According to r2SCAN meta-GGA, Ir$_2$RhW$_2$B$_5$ in Imm2 has a D$_{calc}$ of 14.27 g cm⁻³, an energy above the lowest-energy combination of other phases of 12 meV/atom, a cohesive energy of the solid of 7.03 eV/atom and a density of states at the Fermi energy of 0.29 per eV per atom.
At the PBEsol+DMFT at 600 K with a fixed double counting level, Co$_3$BaO$_6$ in Cmcm (double counting: fixed, kelvin: 600) shows a proportion of states on the magnetic ions at the poorer edge of the DMFT band gap, defined as 0 if the gap is absent or set by a broad band of 0.0 %.
According to r2SCAN+rVV10, Cu$_2$HgC$_4$N$_4$ in P1 has an energy above the lowest-energy combination of other phases of 506 meV/atom.
At the r2SCAN meta-GGA level, iridarsenite (IrAs2) in P21/c shows a D$_{calc}$ of 10.73 g cm⁻³, an energy above the lowest-energy combination of other phases of -115 meV/atom and a cohesive energy of the solid of 4.84 eV/atom. As measured, IrAs2 (P21/c) has a density of 10.86 g/cm³ (300 K).